Simulation summary

| compound | functional | remark | result |
|---|---|---|---|
| cubic TaN(100) contact to AgInTe2(001) | r2SCAN+rVV10 with HSE06 band edges | this method failed a lab check: a barrier's change between two metals on one substrate | Φ_Bn 0.744 eV; Φ_Bp 0.0533 eV |
| MoSi2(101) contact to ZnTiO3(0001), coincidence cell 2 | r2SCAN+rVV10 with HSE06 band edges | this method failed a lab check: a barrier's change between two metals on one substrate | Φ_Bn 1.04 eV; Φ_Bp 3.72 eV |
| C49-TiSi2 on SiGe(001) | r2SCAN with HSE06 band edges | - | Φ_Bn 0.648 eV; Φ_Bp 0.387 eV |
| Cu(111) contact to Ho2O2Se(0001) | r2SCAN+rVV10 with HSE06 band edges | this method failed a lab check: a barrier's change between two metals on one substrate; 4f levels left out | Φ_Bn 1.64 eV; Φ_Bp 1.32 eV |
| Im-3m Na(110) on P212121 BaSiO3(001) | r2SCAN+rVV10 with HSE06 band edges | this method failed a lab check: a barrier's change between two metals on one substrate | Φ_Bn 1.80 eV; Φ_Bp 4.66 eV |
| α-In2Se3 monolayer (octahedral In down) in contact with Cd(0001) | r2SCAN+rVV10 with HSE06 band edges | this method failed a lab check: a barrier's change between two contacts, against spectra | Φ_Bn -0.581 eV; Φ_Bp 2.12 eV |
| α-In2Se3 monolayer (octahedral In down) in contact with Sb(01-12) | r2SCAN+rVV10 with HSE06 band edges | this method failed a lab check: a barrier's change between two contacts, against spectra | Φ_Bn -0.361 eV; Φ_Bp 1.90 eV |
| Rh(111) contact to AlO2H(100) | r2SCAN+rVV10 with HSE06 band edges | this method failed a lab check: a barrier's change between two metals on one substrate | Φ_Bn 3.79 eV; Φ_Bp 4.06 eV |
| ZrO2(001) (tetragonal zirconia structure)–Pb(111) interface | r2SCAN+rVV10 with HSE06 band edges | - | Φ_Bn 0.941 eV |
| PdSi(101) contact to rhombohedral BaTiO3(11-20) | r2SCAN+rVV10 with HSE06 band edges | this method failed a lab check: a barrier's change between two metals on one substrate | Φ_Bn 0.224 eV; Φ_Bp 3.44 eV |
| WB(001) contact to SiC2N4(100), coincidence cell 2 | r2SCAN+rVV10 with HSE06 band edges | this method failed a lab check: a barrier's change between two metals on one substrate | Φ_Bn 3.83 eV; Φ_Bp 1.73 eV |
| Mg(10-11) contact to CaGa2As2(10-14) | r2SCAN+rVV10 with HSE06 band edges | this method failed a lab check: a barrier's change between two metals on one substrate | Φ_Bn 0.708 eV; Φ_Bp -0.305 eV |
| Pm-3m TaIr3(100) on Pa-3 PtP2(100) | r2SCAN+rVV10 with HSE06 band edges | this method failed a lab check: a barrier's change between two metals on one substrate | Φ_Bn 1.02 eV; Φ_Bp 0.735 eV |
| WSe2 monolayer in contact with Ir(111) | r2SCAN+rVV10 with HSE06 band edges | this method failed a lab check: a barrier's change between two contacts, against spectra | Φ_Bn 0.985 eV; Φ_Bp 0.764 eV |
| ZnTe(110) contacted by Cr | r2SCAN with HSE06 band edges | this method failed a lab check: a barrier's change between two contacts on one III–V crystal; this method failed a lab check: a barrier's change between two nitrides or other such compounds on Si or Ge | Φ_Bn 0.740 eV; Φ_Bp 1.22 eV |
| Ta(110) contact to FeBO3(10-11) | r2SCAN+rVV10 with HSE06 band edges | this method failed a lab check: a barrier's change between two metals on one substrate | Φ_Bn 0.954 eV; Φ_Bp 2.78 eV |